Task: estimate the r2SCAN+rVV10 result for BF3 on an otherwise clean Mo(110) surface (coverage 0.89 per nm², intact).
Answer: shortest bond from adsorbate B to surface Mo 2.47 Å, shortest bond from adsorbate F to surface Mo 2.33 Å and largest B-F bond length change upon adsorption 0.096 Å